First-principles data

formula	space group	system	functional	remark	E(α = 1 μm⁻¹) [eV]
corundum-type Mg₄Nb₂O₉	-	gap: HSE06, wavelength: 589, thickness: 500	r²SCAN with independent particles and HSE06's gap, where absorption reaches 1 per μm	-	5.31
AlMg₂NbO₆	R3, no. 146	gap: HSE06, wavelength: 589, thickness: 500	r²SCAN with independent particles and HSE06's gap, where absorption reaches 1 per μm	-	5.47
Ba₂GeSe₂Te₂	P2₁/m, no. 11	gap: G0W0, wavelength: 480, thickness: 500	r²SCAN with independent particles and G0W0's gap, where absorption reaches 1 per μm	0.46 eV above the gap	2.53
Al₄As₄CaCd₇S₈	R3m, no. 160	gap: HSE06, wavelength: 589, thickness: 500	r²SCAN+rVV10 with independent particles and HSE06's gap, where absorption reaches 1 per μm	-	2.21
GeH₃N₂NaO₃Rb₄	P1̄, no. 2	gap: HSE06, wavelength: 589, thickness: 500	r²SCAN with independent particles and HSE06's gap, where absorption reaches 1 per μm	0.54 eV above the gap	3.65